Calculations on C4HfMoSi2 in P3m1 with PBEsol+DMFT yield a largest lasting moment of a d shell in the paramagnet of 0.243 μB, a largest instantaneous moment of a d shell of 1.738 μB and a mass enhancement of the quasiparticles of 1.179.
Calculations on WC-type MoP ((11-20) in-plane biaxial strain of +3%) with mTASK yield a density of states within about 0.2 eV of the Fermi level of 0.356 states/eV per atom and a mean Fermi velocity of 6.709 10⁵ m/s.
Calculations on the strontium cobalt gallium germanide Sr2Co2GaGe in P4mm with hybrid DFT (HSE06) (remark: doubtful: a missing or small moment may come from starting with too little spin, or none) yield a bulk modulus of 29 GPa.
Calculations on the magnesium cadmium sulfide MgCdS2 in R3m (under uniaxial strain of +1% in the [0001] direction, other dimensions fixed) with G0W0+BSE yield a refractive index at 589 nm with excitons of 2.328.
Calculations on the strontium cadmium bismuth fluoride SrCdBiF in P4/nmm (under uniaxial strain of -2% in the [110] direction) with DFT (PBEsol) yield a lowest optical phonon at the zone centre (negative if imaginary) of 38.33 cm⁻¹.
With PET-OMAD-S (machine-learned potential), we obtain for Cd4Te3Se in P-43m a bulk modulus of 43 GPa.
Calculations on In2O3 in C2/m with SCAN+rVV10 yield a computed band gap of 1.1 eV. Measurements on In2O3 (Ia-3) find a band gap of 2.72 eV (single crystal, indirect, optical absorption).
Calculations on Ba2SrZn2 intermetallic in P-3m1 with DFT (r2SCAN) yield a density of states within about 0.2 eV of the Fermi level of 1.092 states/eV per atom, a Drude plasma energy (mean over directions) of 2.923 eV, a Drude plasma energy (in the basal plane) of 2.650 eV, a Drude plasma energy (along c) of 3.405 eV, a resistivity times mean free path, ρλ (mean over directions) of 20.60 10⁻¹⁶ Ω m² and a resistivity times mean free path, ρλ (in the basal plane) of 23.70 10⁻¹⁶ Ω m².
Calculations on YPd6Al intermetallic in P4/mmm with optB88-vdW (remark: doubtful: it includes the strain energy of another functional's geometry) yield a formation energy of -0.7 eV per atom.
Calculations on Ir3Li3SiSn2Ti3 in Imm2 with DFT (LDA) (remark: doubtful) yield a mean electron effective mass of 0.86 electron masses.
Calculations on B2O6PbSn in R-3 (under uniaxial strain of +3% in the [0001] direction) with DFT (PBEsol) yield a static dielectric constant of 16.
With hybrid DFT (HSE06), we obtain for HfSiC2 in Pmc21 (-1.2% biaxial strain in the (001) plane) a longest distance from C to its first shell of neighbours of 2.097 Å and a strain normal to the (001) plane of 1.459 %.